Calculated properties

- Hf3 Mo4 S14 (10-13) surface [P312, trigonal]: r²SCAN+rVV10 (remark: may be polar) E_surf 1.02 J/m2
- Be2BAsSeS [P3m1]: r²SCAN theoretical minimum direct band gap 3.10 eV
- C2 Hf1 Sc1 (10-14) surface [R-3m, rhombohedral]: GGA-PBEsol work function Φ 4.35 eV
- As2 Ca2 Hg1 [Cmc21, orthorhombic], temperature: 300: Boltzmann equation in PET-MAD, on a structure that the potential relaxed and DFT didn't directionally averaged lattice contribution to the thermal conductivity at room temperature (MLFF + BTE) 0.95 W/m-K, largest eigenvalue of the κl tensor at room temperature (MLIP + BTE) 1.21 W/m-K, smallest principal value of the MLIP-based BTE lattice thermal conductivity tensor at room temperature 0.72 W/m-K, highest-to-lowest directional ratio of lattice thermal conductivity κl at room temperature obtained by solving the BTE with a machine learning potential (MLP) 1.69, mean phonon thermal conductivity κph at room temperature for isotopically pure material (Boltzmann transport, machine-learned force field) 0.95 W/m-K, average phonon broadening relative to mode frequency at room temperature from the BTE with a machine-learning force field 4.40 %
- As2 Ca2 Ge1 La3 N1 [Cmcm, orthorhombic], temperature: 300, bands: hse06, doping: 20: Boltzmann transport at a constant relaxation time (r²SCAN's bands fitted to HSE06's, with spin-orbit coupling) Seebeck coefficient at room temperature and an electron concentration of 10²⁰ cm⁻³ in the constant relaxation time approximation -30 μV/K, n-type conductivity mass at room temperature and a doping level of 10²⁰ cm⁻³ 0.21 m_e, Fermi surface complexity factor at room temperature for an electron concentration of 10²⁰ cm⁻³ 1.9, Seebeck coefficient at room temperature and a hole concentration of 10²⁰ cm⁻³ in the constant relaxation time approximation 23 μV/K, conductivity effective mass at a hole concentration of 10²⁰ cm⁻³ and 300 K 0.23 m_e, p-type Nv*K* at room temperature and a carrier density of 10²⁰ cm⁻³ 1.3
- Li3CaY12O12N4 [Im-3m]: r²SCAN energy width ΔE of the transparent range above the lowest plasmon resonance 1.73 eV, energy width of the hyperbolic regime 0.00 eV, chroma 93, lightness index L* 79, a* value -5, CIELAB yellow-blue coordinate b* 93
- As1 Bi1 O1 Sr4 [I4mm, tetragonal]: HSE theoretical bandgap 1.66 eV
- Ba5 Cs1 Nb3 O18 Ta3 [Pmm2, orthorhombic]: r²SCAN total magnetic moment per atom 0.00 μ_B/atom
- Cs6 Mg1 Sn6 Tl6 (02-21) surface [R-3, rhombohedral]: r²SCAN E_surf 0.20 J/m2
- Mg1 N6 Zr4 (11-1) surface [C2/m, monoclinic]: GGA-PBEsol E_surf 1.40 J/m2
- Mo2 Na1 O4 Rb1 [R-3m, rhombohedral], temperature: 300: Boltzmann equation in PET-OMat, on a structure that the potential relaxed and DFT didn't wave-like tunneling fraction of κL at room temperature from the Boltzmann transport equation with a machine learning potential 2.04 %, proportion of heat-carrying phonon scattering due to 4-phonon interactions at room temperature (Peierls-Boltzmann equation, machine-learning force field) 15.6 %, phonon mean free path at 50% cumulative lattice thermal conductivity at room temperature (BTE, machine-learning potential) 16.9 nm, κ_lat (a axis, 300 K, MLIP-BTE) 14.23 W/m-K, lattice thermal conductivity κb at room temperature from BTE calculations with an ML potential 14.23 W/m-K, MLIP-based BTE lattice thermal conductivity along c at room temperature 2.48 W/m-K
- Hf1 N4 Sc3 [P63/mmc, hexagonal]: r²SCAN atomic volume 11.4 Å³/atom
- WMo2O6 [P321]: Boltzmann equation in r²SCAN+U wave-like tunneling fraction of the lattice thermal conductivity at room temperature from the Boltzmann transport equation with r2SCAN+U 1.91 %, mean relative phonon linewidth at room temperature (BTE, r2SCAN+U) 0.81 %
- rutile NbO2: r²SCAN D_calc 5.88 g/cc, ΔE vs. competing phases 51 meV per atom, density of states at the Fermi level 0.48 per eV per atom [observed: density 5.9 g/cm³ (rutile type)]
- O6 Pt2 Ti1 [P2/m, monoclinic]: HSE atomic volume 16.3 Å³/atom
- BaSr2H6 [P-3m1]: HSE06+D3 ΔHf -0.62 eV per atom
- Ag1 Hg3 (331) surface [Pm-3m, cubic]: r²SCAN E_surf 0.23 J/m2
- Al16 Sb15 Si1 [I-43m, cubic]: r²SCAN, at 300 K with vibrations phonon-corrected volume V at room temperature from the r2SCAN meta-GGA 29.20 Å³/atom
- Ge2 Hf1 Ni2 Ti1 (101) surface [P-4m2, tetragonal], spin-paired calculation: r²SCAN E_surf 2.10 J/m2
- K1 Pr1 S2 [R-3m, rhombohedral]: the free ion's multiplets 300 K effective moment of the f-block ion in the free-ion limit 3.6 Bohr magnetons
- CuSbTe [Pnma]: r²SCAN D_calc 6.09 g/cc, cohesive energy per atom 2.98 eV per atom, density of states at the Fermi level 0.028 per eV per atom
- B4 C3 W5 (20-21) surface [P-6m2, hexagonal]: r²SCAN E_surf 3.79 J/m2
- F3 Li1 Mn1 [Pc, monoclinic]: r²SCAN+U highest magnetic moment on any atom 4.22 Bohr magnetons, saturation magnetic polarisation Js 0.00 T, ferromagnetic stabilization energy relative to the lowest competing magnetic order -13 meV per magnetic atom
- PtGeTe [P213]: HSE theoretical bandgap 0.53 eV
- Au1 Zn2 [I4/mmm, tetragonal]: r²SCAN ΔHf -0.17 eV per atom
- Cu3 Ge1 Nb1 O11 Ta2 [C2/c, monoclinic]: r²SCAN compression modulus 218 GPa
- B1 Cu1 Se2 [Pna21, orthorhombic]: HSE06, of the electrons alone, at long wavelengths linear birefringence 0.074, refractive index n 2.753
- NbOF3 [Cc]: r²SCAN theoretical bandgap 4.77 eV
- Be2 Co1 [P-62m, hexagonal]: r²SCAN modulus of elasticity in shear 119 GPa, E-modulus 294 GPa
- Cl2 Nb1 O1 [C2, monoclinic]: r²SCAN+rVV10 atomic volume 20.1 Å³/atom
- S3 Se5 W4 [R3m, rhombohedral]: r²SCAN+rVV10 total magnetic moment per atom 0.00 μ_B/atom
- C6 Te4 Y3 [P-3m1, trigonal]: rev-vdW-DF2 ΔHf -0.73 eV per atom